Calculated properties

| Crystal | Symmetry | System | Functional | Remark | Result |
|---|---|---|---|---|---|
| dissociation of adsorbed CH3C(C)CH3 into CH3C(C)CH2* and H* on Al-terminated ZrAl3(110) (D0₂₃ structure) | - | - | RPBE//rev-vdW-DF2 | not checked against measurements | surface reaction energy ΔE, each adsorbate in its own cell 0.32 eV |
| clean Ag(111) single-crystal surface | - | ordered monolayer of the carboxylic acid C7HF5O2 (R-COOH → RCOO* + ½ H2, R = pentafluorophenyl), 2-molecule cell, 3.47 molecules/nm² | optB88-vdW on rev-vdW-DF2 geometries | not checked against measurements; noisy by about 0.05 eV | φ (uncoated substrate) 4.79 eV |
| CoSi2(111) with an Si-Co-Si surface trilayer, originally bare, with an adsorbed N density of 0.9 atoms nm⁻² | - | surface area of 1.10 nm² per cell | r2SCAN+rVV10 | a rebuilt layer, which a real surface needn't reach; from a provisional projection; r2SCAN+rVV10's magnetism here may be an artefact | mean ICOHP in the starting surface of the silicon–cobalt back bonds that remain intact, surface Si subsequently bonded to 1 added N -2.16 eV; avg. ICOHP (Si–Co back bonds, intact), after modification, surface Si bound to 1 added N -2.36 eV |
| bixbyite In2O3 | Ia-3 | Sn on In's site next to interstitial O, charge 0, spin 1/2, on the In site with 6 O at a mean 2.19 Å, about C1 symmetry, nucleus: In with 6 O at 2.13 to 2.31 Å, 3.17 Å from the atom with the most spin | DD-PBE0 on HSE06 geometries | this charge is never the stable one | CQ(¹¹⁵In) 201 MHz; atomic spin population (Voronoi partitioning) -0.003 electrons |
| bare SrO-terminated tetragonal SrTiO3(001) after adsorption of 9.9 HCl per nm² | - | surface area of 1.21 nm² per cell | r2SCAN+rVV10 | a rebuilt layer, which a real surface needn't reach; from a provisional projection | ⟨ICOHP⟩ of Cl–Sr bonds for an added Cl atom bound to 3 Sr with at least one of them over 0.6 Å higher than itself -0.85 eV; ICOBI_avg(Cl–Sr) for introduced Cl bound to 3 Sr (the highest of them more than 0.6 Å above that Cl) 0.12 |
| 4H-SiC(000-1) with one H per top C atom, after an uptake of 12.2 H nm⁻² | - | reaction H(g) → H(surface), surface area of 0.98 nm² per cell | RPBE//r2SCAN+rVV10 | r2SCAN+rVV10 missed its lab check on metals; a rebuilt layer, which a real surface needn't reach; on the hexagonally stacked one of this polytype's two terraces | mean differential reaction energy over the range from zero to this coverage -2.11 eV |
| Cu substitution for Ni at the (111) TB in MnP-type NiSi | - | Γ = 1/1.14 atoms/nm² | RPBE | not checked against measurements; the cut leaves faces that lie above the crystal's plain ones | Rice-Wang ΔW_sep per solute, no solute migration to a better surface site after cleavage (< 0 embrittling) -0.12 eV |
| ScAl | Pm-3m | point defect Pt(Al) | RPBE on r2SCAN geometries | not checked against measurements | defect formation energy of dissolved Pt, chemical potentials fixed by bulk Pt and bulk Al -1.32 eV |
| (110) surface of ZnF2 | - | ligand transfer F* + Zn(CH3)2 → CH3* + ZnF(CH3), which hands CH3 to a top Zn atom (originally bonded to 5 F), surface area of 1.65 nm² per cell | r2SCAN+rVV10 | - | Bader atomic charge of the reacting fluorine atom in the transition-state structure -0.78 e; Bader atomic charge of the reacting carbon atom in the transition-state structure -0.41 e |
| initial intermediate in aqueous-phase Al–Sb bond breaking by H3PO4 in the Al(OH)2(H2O)–SbH2 cluster model of AlSb | - | 3 further explicit waters, etchant at 1 mol/L, a path on which the metal first binds the new group; at this point: with the bond whole and a new group other than water on the metal | ωB97M-V/SMD//B3LYP-D4 | - | Al(central)–Sb(leaving) Wiberg index 0.74; intrinsic atomic orbital (IAO) charge of the departing antimony -0.16 e |
| ordered Hf0.5Zr0.5O2 | Pc | Sc(Hf)-H(i), polar orthorhombic phase, Hf and Zr in alternate (001) planes, charge -1, spin 1/2, about C1 symmetry, nucleus: Zr with 7 O at 2.06 to 2.30 Å, with the most spin | DD-PBE0 on HSE06 geometries | hardly checked against measurements for such a metal; this charge is never the stable one; much of the isotropic part may be the PAW potential's error; the isotropic part is numerically unsure by about 3 MHz; the orbital term is left out, and may be large; the isotropic part lacks core polarization | ⁹¹Zr Fermi contact term A_iso 44.4 MHz |
| zircon-type hafnium silicate | - | point defect Sn(Hf), charge -1, spin 1/2, about D2d symmetry, nucleus: Hf with 8 O at 2.08 to 2.27 Å, 6.59 Å from the atom with the most spin, mean of 4 alike | PBEsol on HSE06 geometries | this charge is never the stable one; the isotropic part lacks core polarization | isotropic component of the ¹⁷⁷Hf hyperfine tensor 4.10 MHz; ¹⁷⁷Hf anisotropic hyperfine parameter b (A∥ = a + 2b) 0.21 MHz |
| the gas-phase dissociative ionization e⁻ + MgCl(NEtMe) → MgCl + NEtMe⁺ (rearranged) + 2 e⁻ | - | - | ωB97M-V//ωB97X-D3(BJ) | not checked against measurements | reaction threshold energy from thermochemistry at 0 K 8.15 eV |
| indium in place of an niobium atom in amorphous NbN | - | arithmetic mean over sites | DFT-r2SCAN | not checked against measurements; a learned potential made the glass; some hops differ from the host atom's; sites were chosen for an easy hop of the host's atom | attractive interaction energy with a neighbouring Nb vacancy (negative if repulsive) 0.41 eV |
| the reaction CNH2* → NH2* + C* on Si-terminated HfSi(210) (axes b < c < a) | - | - | harmonic transition-state theory on r2SCAN+rVV10//rev-vdW-DF2 | the same calculation in rev-vdW-DF2 missed its lab check on barriers; the surface itself rearranges | lg(k_rev/s⁻¹) at 300 °C, site-normalised, unit coverages 1.5 |
| Ga vacancy with added 3 H near the interface of Al2SiO5 on GaN(0001) | - | 3.5 Å deep in GaN, interface 1, Ga-face (0001) GaN/Al2SiO5 | TASK | one site in one model; includes a wider rearrangement of the stack; an unsure charge correction; its depth differs with its charge; the same calculation in HSE06 missed its lab check | ε(+6/+5) − E_VBM, GaN 0.37 eV; ε(+5/0) − E_VBM, GaN 0.39 eV |
| amorphous In-Ga-Zn oxide (In:Ga:Zn = 1:1:4) | - | O atom (neighbours Zn at 1.88 Å (which has 4 O), Zn at 1.92 Å (4 O), In at 2.27 Å (6 O), Zn at 2.47 Å (4 O); 2.57 Å from the defect) at an O vacancy with one H 2.9 Å away (charge -1; as H on metal; the missing O was bonded to 4 Zn; the metals nearest to the vacant site are Zn at 1.1 Å, Zn at 1.6 Å, Zn at 2.2 Å, Zn at 3.2 Å and Zn at 3.3 Å) | r2SCAN ΔSCF | not checked against measurements; a learned potential made the glass; metals trap two of the electrons, and in HSE06 such forms are almost never as stable as charge +1; includes a lasting rearrangement of the glass; without the cell's charged background, about 0.2 eV higher per unit of positive charge | O 1s core-level binding energy shift relative to the O average in the defect-free film -0.84 eV |
| diffusion of the Ti self-interstitial along the coincidence interface of C54 TiSi2(001) with bcc Ta(110) | - | matched at 6:15 surface cells, rotated by 10.7°, Ta strained by 1.6% and 0.2%, with a the shortest axis and c the longest | DFT-PBEsol | the same calculation in r2SCAN missed its lab check; an idealized interface; a path might leave an antisite behind | migration barrier in the easiest direction minus the bulk's, plus the segregation energy -1.58 eV |
| α-AlF3(11-20) surface | - | reaction Al* + 3 F* + C2H6(g) → Al vacancy + AlF2(C2H5)(g) + HF(g) at a top Al atom (originally bonded to 5 F), surface area of 1.39 nm² per cell | r2SCAN+rVV10 | this method missed its lab check on which materials etch | overall reaction energy per atom removed 6.15 eV |
| initially clean Ta(110) after adsorption of 13.0 Cl atoms per nm² | - | surface area of 0.92 nm² per cell | r2SCAN+rVV10 | - | ⟨q_Bader⟩, added Cl, CN_Ta = 3 -0.64 e; d_Cl-Ta (avg.), added Cl bound to 3 Ta 2.513 angstrom |
| monoclinic zirconium dioxide | P2_1/c | point defect Os(Zr), charge 0, spin 1, about C1 symmetry, nucleus: Zr with 7 O at 2.05 to 2.26 Å, 3.19 Å from the atom with the most spin | DFT-HSE06 | hardly checked against measurements for such a metal; the isotropic part lacks core polarization | axial hyperfine parameter b of ⁹¹Zr (defined by A∥ = a + 2b) -0.80 MHz |
| ZnTe (F-43m) with Cl replacing 3.12% of the Te atoms (5.6×10²⁰ cm⁻³) | - | periodically arranged neutral impurities, cell dimensions from r2SCAN+rVV10 for the undoped crystal, no spin-orbit interaction | TASK on r2SCAN geometries | not checked against measurements | Fermi energy referenced to the CBM (RBA, dopant-free host, same electron density) 0.473 eV; Fermi-level DOS of the undoped crystal in the rigid-band approximation (RBA) at the same electron density n 3.8e+21 per eV per cm³ |
| corundum (aluminum oxide) | - | Ga(Al)-Hf(Al), charge 0, spin 1/2, about C3 symmetry, nucleus: Al with 6 O at 1.80 to 2.00 Å, 3.79 Å from the atom with the most spin, mean of 3 alike | DFT-HSE06 | this charge is never the stable one; the isotropic part lacks core polarization | smallest-magnitude principal value of the ²⁷Al hyperfine tensor 10.4 MHz; ²⁷Al principal hyperfine constant Aii (middle in magnitude) 10.9 MHz; largest-magnitude principal value of the ²⁷Al hyperfine tensor 13.0 MHz |
| monoclinic gallium(III) oxide | - | point defect Ag(Ga), charge -1, spin 1/2, on the Ga site with 6 O at a mean 2.00 Å, about C1 symmetry, nucleus: O with 2 Ga at 1.81 to 1.90 Å and 1 Ag at 2.15 Å, 2.15 Å from the atom with the most spin | DD-PBE0 on HSE06 geometries | - | a_iso(¹⁷O) -46.9 MHz; ¹⁷O anisotropic HFCC A_aniso (A∥ = A_iso + 2A_aniso) -20.6 MHz; ¹⁷O CQ 4.75 MHz; atomic spin population (Voronoi partitioning) 0.118 electrons |
| an O vacancy near the interface of SiO2 on the polar faces of GaN | - | 3.0 Å into the amorphous SiO2 from interface 1, the Ga face, (0001), of GaN against SiO2, total charge 0, reaction: among the atoms of Si-Si + a free H atom, a step that breaks Ga-O and forms Si-H | RPBE | one path at one site in one model; a more direct path may be much lower; a doubtful saddle; no saddle lies above both ends; not checked against measurements | ETS relative to the isolated neutral site and a free H atom -0.81 eV |
| interstitial H near the interfaces of the ZrO2/SiO2/Si(001) structure | - | a-ZrO2 region, 1.0 Å from interface 3 (second interface of SiO2 with ZrO2), 1×O at q = +1, 2×Zr at q = -1 | DFT-HSE06 | one site in one model; the H stays a proton, with its electrons on the stack's own atoms; not converged with the cell's size; its depth differs with its charge; this method missed its lab check | effective correlation energy U_eff at charge state 0 -2.77 eV |
| an intermediate of the gas-phase ligand exchange RhCl(PF3)2 + Al(C2H5)3 → Rh(C2H5)(PF3)2 + Al(C2H5)2Cl | - | singlet, with both the old and the new bonds | r2SCAN-D4//ωB97X-D3(BJ) | not checked against measurements | H − H(separated reactants) at 298 K -171.7 kJ/mol |
| wurtzite-structure AlN containing 25 at.% strontium and 25 at.% tin relative to total cations | - | no applied stress, one SQS realization with cell contents Al24Sr12Sn12N48 | r2SCAN+rVV10 | not checked against measurements | unit-cell parameter a 3.433 angstrom; unit-cell edge c 5.394 angstrom |
| gaseous NiF(iPr-amd) | - | name: (N,N'-diisopropylacetamidinato)fluoronickel | B2GP-PLYP-D3(BJ)//ωB97X-D3(BJ) | not checked against measurements; the double hybrid and the other functionals disagree; spin-contaminated; an electronic state is unsure | EA (vertical) -0.07 eV |
| a-InGaZnO (In:Ga:Zn = 3:1:1) | - | In atom (bonded to 6 O at 2.08 to 2.59 Å), non-defective cell, melt-quench realization 8 | LAK on r2SCAN geometries | such values missed their lab check, which had only other elements; a learned potential made the glass | C_Q (e²qQ/h) of ¹¹⁵In 212 MHz |
| reaction Ru(cymene)(tmm)* → Ru(cyclo[C(C(CH3)2)CHCHC(CH3)CHCH])(tmm)* + H* on Ru(0001) precovered with 10.1 H per nm² | - | 1.59 nm² cell, cymene: p-cymene, tmm: trimethylenemethane | harmonic transition-state theory on RPBE//rev-vdW-DF2 | the search may have missed a lower arrangement of the layer; any barrier to entering the layer is left out; may be too fast, as any rise to the separated fragments isn't counted | log10 of the reactive uptake coefficient at 300 °C, excluding site blocking by the layer -21.6 |
| AuAl2 (purple plague) | Fm-3m | diffusion of interstitial sulfur, at the energy minimum S displaces one Au atom and sits on its lattice site | PBEsol + harmonic transition-state theory on rescaled r2SCAN geometries and vibrations | not checked against measurements; the lowest interstitial has a host atom off its site, which may take a high barrier to reach; in the undisturbed crystal it would dissolve less, bind to vacancies more strongly and perhaps move faster; most of the impurity would be trapped at vacancies, so a measured diffusivity would be lower | log10 diffusivity (m²/s, T = 100 °C) -15.2; log10 diffusivity (m²/s, T = 400 °C) -11.0; log10 diffusivity (m²/s, T = 800 °C) -9.1; diffusion Ea (local Arrhenius slope, 400 °C) 0.69 eV; log10 of the diffusion pre-exponential factor D0 (m²/s) at 400 °C -5.8 |